When a neutral Cd-on-Pb antisite (next to 5 S and 1 Te) in Pb2Cd2S3Te [P1] (32-atom cell, from the pure elements) is calculated with DFT (PBEsol), the energy of formation is 0.1 eV.
When the (11-20) surface of YNi4ZnSn2 [R-3m] (4.2 Å film) is calculated with r2SCAN+rVV10, the workfunction is 4.4 eV.
When the (010) surface of HT-TiPtGe [Pnma] (thickness t = 7.7 Å) is calculated with DFT-LDA, the computed E_g is 0.0 eV.
When a (101) film of MnFe2Al3 (about 8 Å thick ({310} on the underlying cubic axes)) is calculated with optB86b-vdW, the DOS within ~0.2 eV of E_F is 1.117 states/eV per atom, the spin polarization ratio near the Fermi energy is -31.22 % and the largest atomic spin magnetic moment is 2.627 μB.
We ran HSE06 hybrid DFT on the (110) surface of Hf1 N2 Zn1 [I-42d] (thickness t = 9.9 Å) and found that its ionization potential is 4.5 eV.
When the (100) surface of Ca1 Rh1 Si1 [P4/nmm] (thickness t = 4.1 Å) is calculated with PBEsol+DMFT, the long-time d-shell moment in the paramagnet (maximum over sites) is 0.064 μB, the maximum short-time (τ = 0) d-shell moment is 1.082 μB and the QP mass enhancement is 1.040.
When the (110) surface of ordered CoIn0.2Al0.8 [P4/mmm] (thickness t = 8.0 Å) is calculated with DFT-LDA, the DOS within ~0.2 eV of E_F is 0.893 states/eV per atom.
When the (100) surface of ThCr2Si2-type TbIr2Si2 (thickness t = 8.1 Å) is calculated with DFT (PBEsol), the magnetic moment per atom is 1.2 μB per atom.
We ran DFT (PBEsol) on As1 Au1 Te1 [P-1] and found that its DOS within ~0.4 eV of E_F is 0.363 states/eV per atom.
We ran PET-OMat-S (machine-learned potential) on substitutional Si on the N site (site 2 of 2) in N6 Sc1 Y5 [C2/m] (1/24 substitution) and found that its substitutional energy is 5.6 eV.
We ran r2SCAN meta-GGA on the (100) surface of Co1 Mo3 Ni2 Si3 [Imm2] (thickness t = 5.5 Å) and found that its computed E_g is 0.0 eV.
When In8 Sn1 [I4/mmm] is calculated with PET-OMAD-S (machine-learned potential) (remark: doubtful: it relaxed to a cell whose proportions differ from the given one's by over 8%), the lowest optical phonon frequency at Γ (imaginary shown as negative) is 40.20 cm-1.